First-principles data

Q: What does r2SCAN on r2SCAN+rVV10 geometries give for one Kr atom in sp²-hybridized amorphous BN (remark: not checked against measurements; the glass is a bond-switching model)?
A: The insertion energy at the most favorable site (from the gas phase, negative when bound, median across 5 cells) is 0.08 eV.

Task: estimate the r2SCAN+rVV10 result for one Cl2 molecule in SiO<sub>2</sub> glass (remark: not checked against measurements; a learned potential made the glass).
Answer: insertion energy at the most favorable site (from the gas phase, negative when bound, median across 5 cells) -0.58 eV and dissolution energy at the most favorable site including zero-point energy (referenced to the free gas, negative for binding, median across 5 cells) -0.57 eV

Task: estimate the PBE0-D3(BJ) on r2SCAN+rVV10 geometries result for one Ar atom in amorphous hydrogenated silicon carbonitride (a-SiCN:H) containing 39 at.% hydrogen (Si<sub>36</sub>N<sub>22</sub>C<sub>28</sub>H<sub>54</sub> model) (remark: not checked against measurements; the glass is a bond-switching model).
Answer: insertion energy at the most favorable site (from the gas phase, negative when bound, median across 5 cells) -0.21 eV

Q: What does PBE0-D3(BJ) on r2SCAN+rVV10 geometries give for one H2O molecule in amorphous SiOCN with 11 at.% H (Si<sub>40</sub>O<sub>40</sub>N<sub>18</sub>C<sub>10</sub>H<sub>14</sub> model) (remark: not checked against measurements; the glass is a bond-switching model; for the intact gas, which may also react with the glass)?
A: The insertion energy at the most favorable site (from the gas phase, negative when bound, median across 5 cells) is -0.74 eV.

Task: estimate the rev-vdW-DF2 on r2SCAN+rVV10 geometries result for one CH4 molecule in Si<sub>4</sub>O<sub>5</sub>N<sub>2</sub> glass (remark: not checked against measurements; a learned potential made the glass).
Answer: insertion energy at the most favorable site (from the gas phase, negative when bound, median across 5 cells) 0.00 eV

Task: estimate the r2SCAN+rVV10 result for one HF molecule in porous organosilicate glass (SiCOH) with two methyl groups to three Si (modelled as Si27C18O45H54) (remark: not checked against measurements; the glass is a bond-switching model).
Answer: insertion energy at the most favorable site (from the gas phase, negative when bound, median across 5 cells) -0.51 eV and dissolution energy at the most favorable site including zero-point energy (referenced to the free gas, negative for binding, median across 5 cells) -0.44 eV

Q: What does PBE0-D3(BJ) on r2SCAN+rVV10 geometries give for one H2 molecule in Al<sub>2</sub>SiO<sub>5</sub> glass (remark: not checked against measurements; a learned potential made the glass; in some cells counted from a lower form of the glass)?
A: The insertion energy at the most favorable site (from the gas phase, negative when bound, median across 5 cells) is -0.09 eV.

Q: What does r2SCAN+rVV10 give for one He atom in hydrogenated amorphous silicon nitride (SiN:H) with 20% H (modelled as Si44N62H26) (remark: not checked against measurements; the glass is a bond-switching model)?
A: The insertion energy at the most favorable site (from the gas phase, negative when bound, median across 5 cells) is 0.02 eV and the dissolution energy at the most favorable site including zero-point energy (referenced to the free gas, negative for binding, median across 5 cells) is 0.05 eV.

Q: What does r2SCAN+rVV10 give for one NO molecule in P-doped silica glass (PSG, atomic P/Si = 1/8, Si<sub>32</sub>P<sub>4</sub>O<sub>74</sub> supercell) (remark: not checked against measurements; the glass is a bond-switching model; the search can miss sites where the gas takes an electron or reacts)?
A: The insertion energy at the most favorable site (from the gas phase, negative when bound, median across 5 cells) is -0.35 eV and the dissolution energy at the most favorable site including zero-point energy (referenced to the free gas, negative for binding, median across 5 cells) is -0.32 eV.

Q: What does rev-vdW-DF2 on r2SCAN+rVV10 geometries give for one Ne atom in carbon-bridged OSG (SiCOH) with bridging CH<sub>2</sub>:O = 1:3 (model Si<sub>32</sub>C<sub>16</sub>O<sub>48</sub>H<sub>32</sub>) (remark: not checked against measurements; the glass is a bond-switching model)?
A: The insertion energy at the most favorable site (from the gas phase, negative when bound, median across 5 cells) is -0.07 eV.

Q: What does PBE0-D3(BJ) on r2SCAN+rVV10 geometries give for one NO molecule in FSG (SiOF) with 7 at.% F (modeled as Si<sub>36</sub>F<sub>8</sub>O<sub>68</sub>) (remark: not checked against measurements; the glass is a bond-switching model; the search can miss sites where the gas takes an electron or reacts)?
A: The insertion energy at the most favorable site (from the gas phase, negative when bound, median across 5 cells) is -0.26 eV.

Task: estimate the rev-vdW-DF2 on r2SCAN+rVV10 geometries result for one Ne atom in HfO<sub>2</sub> glass (remark: not checked against measurements; a learned potential made the glass; in some cells a structure isn't fully relaxed).
Answer: insertion energy at the most favorable site (from the gas phase, negative when bound, median across 5 cells) 0.55 eV